## VSn2O6 in P42/mnm, on the lattice of MoSn2O6
DFT-r2SCAN results
magnetic moment per atom: 0.11 μB per atom

## ZrCoNi$_6$ in P4/mmm, #123
PBEsol+SOC results
density of states within about 0.2 eV of the Fermi energy: 1.269 states/eV per atom
highest spin moment of any atom: 1.886 μ_B
maximum on-site orbital magnetic moment (absolute value): 0.135 μ_B